Within rev-vdW-DF2, subsurface interstitial O under the ferromagnetic Ni(111) surface (the most weakly bound atom of an adsorbed layer of 4.2 O atoms/nm² (2 per cell), with the others left on the surface, most stable site 2.15 to 4.3 Å deep) is found to have an O height above the topmost atoms of the clean surface of -2.91 Å, a nearest O–Ni separation of 1.88 Å, a distance between O and its nearest O neighbour in the adsorbed layer of 4.46 Å, a net Bader charge of O of -0.98 e and a shift in the total slab moment of -0.6 μ_B.
Within r²SCAN, an In atom (bonded to 5 O at 2.06 to 2.25 Å) in In2O3 with an amorphous structure (defect-free, melt-quenched sample 5) (remark: such values missed their lab check, which had only other elements; a learned potential made the glass) is found to have a ¹¹⁵In nuclear quadrupole coupling constant (C_Q) of 245 MHz and a η_Q of 0.46.